First-principles data

According to rVV10, IAtCl2 (P-1) (remark: without LO-TO splitting) has an ω_max(Γ) of 256 1/cm. According to SevenNet-l3i5 (machine-learned potential), monoclinic Ni2AgAl5 (P2) (remark: without LO-TO splitting) has an ω_max(Γ) of 381 1/cm. According to GFN1-xTB (tight binding), tetragonal Nb7Mo (P4/mmm) (remark: without LO-TO splitting) has an ω_max(Γ) of 176 1/cm. At the r²SCAN level, ZnInPTe (R3m) (remark: without LO-TO splitting) shows an ω_max(Γ) of 323 1/cm. At the GGA-PBEsol level, tetragonal Rb2SnCl4I2 (I4/mmm) (remark: without LO-TO splitting) shows an ω_max(Γ) of 280 1/cm. According to PET-OMat-S (machine-learned potential), monoclinic La8W2Te4SeS (C2/m) (remark: without LO-TO splitting) has an ω_max(Γ) of 206 1/cm. At the PET-OMAD-S (machine-learned potential) level, orthorhombic ZnBe2S2Se (C222) (remark: without LO-TO splitting) shows an ω_max(Γ) of 591 1/cm. According to EAM (force field), tetragonal TiAl8 (I4/mmm) (remark: without LO-TO splitting) has an ω_max(Γ) of 254 1/cm. According to GGA-PBEsol, orthorhombic NbMo3 (Immm) (remark: without LO-TO splitting) has an ω_max(Γ) of 272 1/cm. According to PET-OMat-S (machine-learned potential), rhombohedral Sc2TeS (R3m) (remark: without LO-TO splitting) has an ω_max(Γ) of 322 1/cm. At the SevenNet-l3i5 (machine-learned potential) level, rhombohedral W2CoAl3 (R-3m) (remark: without LO-TO splitting) shows an ω_max(Γ) of 563 1/cm. At the MACE-MPA-0 (machine-learned potential) level, orthorhombic Nb2WMo5 (Imm2) (remark: without LO-TO splitting) shows an ω_max(Γ) of 258 1/cm. According to MACE-MPA-0 (machine-learned potential), tetragonal Fe3B (I-42m) (remark: without LO-TO splitting) has an ω_max(Γ) of 510 1/cm. According to PET-OMAD-S (machine-learned potential), orthorhombic Ca2LaAgSe4 (Cmmm) (remark: without LO-TO splitting) has an ω_max(Γ) of 224 1/cm. According to SevenNet-0 (machine-learned potential), tetragonal CaLaFe4Si4 (P4/mmm) (remark: without LO-TO splitting) has an ω_max(Γ) of 427 1/cm. According to GFN1-xTB (tight binding), Ge7Si (P-4m2) (remark: without LO-TO splitting) has an ω_max(Γ) of 311 1/cm.